When Ti2OsC (I4mm, no. 107) is calculated with r2SCAN, the −ε1/ε2 at 450 nm is 0.00, the reflectance R at λ = 450 nm is 61 % and the variation of reflectance R with polarisation at 450 nm is 12 points.